First-principles data

NbZr₂TiO₈ [C2/m, no. 12]
functional: MACE-MPA-0 (machine-learned potential)
remark: without LO-TO splitting
top optical phonon: 660 cm⁻¹

FeInO₃ [R32, no. 155]
functional: PBEsol+U
largest spin moment on one atom: 4.237 μB

GaTe, sheet, +1.5% uniaxial strain along a shortest lattice vector
functional: PBEsol
energy relative to the unstrained cell: 1.267 meV/atom
uniaxial stress, positive in tension: 0.838 N/m

FeB₂N₃ [R32, no. 155], spins alternating (10-10) planes
functional: r2SCAN
calculated band gap: 0.00 eV

WNi₂Cu [Fm3̄m, no. 225]
functional: PBEsol
energy of formation: 0.10 eV per atom

Ti₄IrAu₃ [P4/mmm, no. 123]
functional: MACE-MPA-0 (machine-learned potential)
remark: without LO-TO splitting
top optical phonon: 228 cm⁻¹

Re₂Zn [I4/mmm, no. 139], on the lattice of Re2Al
functional: SCAN
density of states within about 0.2 eV of the Fermi level: 0.467 states/eV per atom
mean Fermi velocity: 4.885 10⁵ m/s

simple cubic germanium
functional: r2SCAN
density of states within about 0.2 eV of the Fermi level: 0.440 states/eV per atom
mean Fermi velocity: 14.46 10⁵ m/s